[r2SCAN+rVV10] antipolar orthorhombic Pbca Hf0.5Zr0.5O2 with a calcium cation fraction of 3.12% and a compensating oxygen-vacancy concentration of 1.56% of O sites, film constrained in plane to the (111) net of the polar phase, biaxially strained by -1%, own lowest-energy orientation, alloy modeled by one Zr16Hf15CaO63 SQS: effective coordination of O atoms = 3.4, mean O bond length = 2.134 Å
[r2SCAN] Zn and Ti co-doped wurtzite AlN (16.7% and 16.7% of cation sites, respectively), fully relaxed, single Al32Zn8Ti8N48 SQS: open-circuit LA velocity along c, v_L^D = 9.10 km s⁻¹
[ωB97M-V//ωB97X-D3(BJ)] the gas-phase dissociative ionization e⁻ + MgMeCl → MgCl⁺ + CH3 + 2 e⁻ (remark: not checked against measurements): E_th (thermochemical, 0 K) = 10.45 eV
[transition-state theory on optB88-vdW//r2SCAN+rVV10] silicon (100) surface, 2×1 dimer reconstruction, with one hydrogen atom on each dimer atom, reaction Mo(NMe2)4 → Mo(NMe2)3* + NMe2* (opening one of the surface's Si-Si bonds; Mo(NMe2)4 = tetrakis(dimethylamido)molybdenum), 1.18 nm² slab cell, gas phase at 10 Pa (remark: r2SCAN+rVV10 missed its lab check on sticking probabilities; a higher saddle may lie on the way; a structure isn't fully relaxed; an electron probably moves on adsorption; an unconfirmed saddle; with estimated vibrations): log10 k_fwd (k_fwd in s⁻¹, adsorbed reactant) at 250 °C = 3.3
[rev-vdW-DF2//r2SCAN+rVV10] amorphous Al2O3 with 7.2 OH per nm², reaction C4H7O2* + H* → C3H8 + CO2* at a full inhibitor layer of butanoic acid (bound by nPrCOOH + OH* → C4H7O2* + H2O; 4.5 per nm²), 1.11 nm² cell (remark: r2SCAN+rVV10 missed its lab check on layers' densities and losses; a product that is written as adsorbed lies loose; one patch of a glass that a learned potential made; other bonds change too; the slab has a lower form): energy change of reaction, with the products still adsorbed = 0.53 eV, ΔE_rxn to the separated products = 0.70 eV, gaseous product desorption energy = 0.17 eV
[PBEsol] Cu (Fm-3m, No. 225), Cu-site W impurity at the 60° dislocation (b = 1/2⟨110⟩), 1/2⟨110⟩(111) slip system, dislocation line along ⟨110⟩, one defect every 7.6 Å along the dislocation: nearest-neighbor distance of W at the dislocation core = 2.51 Å, net charge of W at the dislocation core from Löwdin population analysis = -0.57 e, lowest-energy site to core center distance = 3.5 Å, excess Voronoi cell volume at its preferred segregation site in the solute-free core = 5.9 %
[B3LYP-D4/C-PCM] the first intermediate in the aqueous cleavage of the Ga-Sb bond of GaCl2(H2O)-SbH2 (a cluster model of GaSb) by HCl, 3 further explicit waters, etchant at 1 mol/L, its parts already together, a path on which the metal first binds the new group; at this point: with the bond whole and a new group other than water on the metal: Ga-Sb bond distance (bond to the leaving group) = 2.635 Å
[scalar-relativistic ωB97M-V] isolated neutral V–Ge atom pair, pair energy minus the sum of the isolated-atom energies, lowest state found (remark: not checked against measurements): pair potential V(r) at r = 0.25 Å = 7938.5 eV, pair potential V(r) at r = 0.3 Å = 5152.3 eV, pair potential V(r) at r = 0.35 Å = 3539.1 eV, pair potential V(r) at r = 0.4 Å = 2508.6 eV, pair potential V(r) at r = 0.45 Å = 1739.9 eV, pair potential V(r) at r = 0.5 Å = 1232.8 eV
[r2SCAN+rVV10//rev-vdW-DF2] the reaction RhF5* → RhF4* + F* on Al/Rh-terminated RhAl(110) (remark: the same calculation in rev-vdW-DF2 missed its lab check): activation energy from the adsorbed reactant = 0.08 eV
[HSE06 on r2SCAN geometries] a-In-Zn-O (cation ratio In:Zn = 2:1), metal with the most spin at an O vacancy holding one H (charge 0; with one electron trapped on metals) (remark: not checked against measurements; a learned potential made the glass; this method's Ga and In couplings were 30 to 70% too small in two measured radicals; the isotropic part lacks core polarization; such forms are almost never the stable ones; most sites may ionize in a larger cell; some sites aren't minima in HSE06): isotropic ¹¹⁵In hyperfine coupling (mean over 4 sites where that is In) = 3255 MHz, isotropic ¹¹⁵In HFCC (minimum over 4 sites with In as that atom) = 2239 MHz, isotropic ¹¹⁵In HFCC (maximum over 4 sites with In as that atom) = 4685 MHz, scatter (1σ) of the isotropic ¹¹⁵In hyperfine coupling (over 4 sites where that is In) = 1089 MHz
[r2SCAN + Landauer transport] hcp Ru(0001) / 7.2 C atoms per nm² / CsCl-type RuAl(110) junction, ordered bottom → top, 15:8 lateral supercell, strained ≤2%, close-packed directions in parallel (remark: this method missed its lab check on sharp joins of pure metals; an idealized interface; it has moments that may be an artifact): ASR (area-specific resistance) = 1.72 fΩ m², mean electron reflectance for upward incidence from the lower Ru = 74.9 %, ⟨R⟩ from the top RuAl side = 69.1 %, G/A (Landauer) = 0.4176 ×10¹⁵ S/m²
[binary-encounter-Bethe (BEB) theory on Hartree-Fock orbitals with an ωB97M-V threshold] gaseous MoMeF4, name: tetrafluoro(methyl)molybdenum (remark: not checked against measurements; Hartree-Fock's electronic state may differ from DFT's): electron-impact total ionization cross section (TICS) at 10 eV = 0.00852 Å², electron-impact total ionization cross section (TICS) at 12 eV = 0.0866 Å², electron-impact total ionization cross section (TICS) at 15 eV = 0.265 Å², electron-impact total ionization cross section (TICS) at 20 eV = 1.25 Å², electron-impact total ionization cross section (TICS) at 30 eV = 4.33 Å², electron-impact total ionization cross section (TICS) at 50 eV = 7.67 Å²